Computed values

r2SCAN+rVV10 predicts that the band of the bend of NH bonded to Al and Hf (mixed with the antisymmetric Al-N stretch of NH bonded to three Al; the lower in wavenumber of 2 such; one mode per cell) at the reacting site after the step N-H* + Hf(NEtMe)4 → N-Hf(NEtMe)3* + HNEtMe on AlN(10-10) with 1 ML NH2 atop surface Al and 1 ML H atop surface N (one per site) (0.9 nm² cell) (remark: noisy force constants; the product may have lower forms) has a portion of the band attributable to the stated motion of 25 %. r2SCAN+rVV10 predicts that the band of the bend of OH bonded to Si (mixed with the Si-O stretch of OH bonded to Si; one mode per cell) at the reacting site after the step O-H* + (O)2Hf(NEtMe)2* → (O)3Hf(NEtMe)* + HNEtMe (earlier: Hf(NEtMe)4 binds at O-H and loses NEtMe as HNEtMe, then the grafted group loses NEtMe as HNEtMe to another O-H) on a-SiO2 (4.1 OH/nm²) (1.5 nm² cell) (remark: one small patch, and a learned potential made the glass; the product may have lower forms) has a portion of the band attributable to the stated motion of 51 %. r2SCAN+rVV10 predicts that the band of the antisymmetric Hf-O stretch of O bonded to three Hf (mixed with the skeletal bend at Hf bonded to seven O; antisymmetric Hf-O stretch of O bonded to two Hf; one mode per cell) at the reacting site before the step (O)2HfCl2* + H2O → (O)2HfCl(OH)* + HCl (earlier: HfCl4 binds at O-H and loses Cl as HCl, then the grafted group loses Cl as HCl to another O-H) on hydroxylated m-HfO2(-111) surface (OH coverage: 2.3 nm⁻² terminal, 2.3 nm⁻² bridging) (1.3 nm² cell) (remark: less sure, as it couples to atoms that were held) has a portion of the band attributable to the stated motion of 46 %. r2SCAN+rVV10 predicts that the band of the rock of CH3 bonded to C (mixed with the C-C stretch of CH3 bonded to C; the 3rd highest in wavenumber of 3 such; 2 modes per cell) at the reacting site before the step O-H* + O-SiH2(NHtBu)* → (O)2SiH2* + tBuNH2 (earlier: SiH2(NHtBu)2 binds at O-H and loses NHtBu as tBuNH2) on a-InGaZnO4 (6.9 OH/nm²) (1.2 nm² cell) (remark: one small patch, and a learned potential made the glass) has a portion of the band attributable to the stated motion of 70 %. r2SCAN+rVV10 predicts that the band of the skeletal bend at N bonded to two C and two Ru (mixed with the skeletal bend at Ru bonded to N and 9 Ru; the 3rd highest in wavenumber of 3 such; one mode per cell) at the reacting site before the step NMe2* → MeN=CH2* + H* (earlier: NMe2 is adsorbed alone) on clean (0001) surface of ruthenium (1.0 nm² cell) has a portion of the band attributable to the stated motion of 43 %.